Computed values

1. the reaction CO* → C* + O* on Rh(211) precovered with 5.6 C per nm², 1.07 nm² cell: rev-vdW-DF2 (remark: the layer has a lower arrangement that the search missed; the layer rearranges into a lower form than its reference) C-O bond length in the transition state (breaking bond) 2.16 Å, magnitude of the imaginary frequency at the transition state in the rigid-slab approximation 254 1/cm, Bader charge on the adsorbate in the transition state (net) -0.92 e, change in forward activation energy on including zero-point energy -0.05 eV
2. HCOOH* dissociating to HCO* + OH* on Mo(110) carrying 2.3 preadsorbed (Cp) per square nanometre, slab area 1.75 × 10⁻¹⁴ cm² per cell: rev-vdW-DF2 C-O bond length in the transition state (breaking bond) 1.87 Å, magnitude of the imaginary frequency at the transition state in the rigid-slab approximation 380 1/cm, Bader charge on the adsorbate in the transition state (net) -1.20 e, change in forward activation energy on including zero-point energy -0.06 eV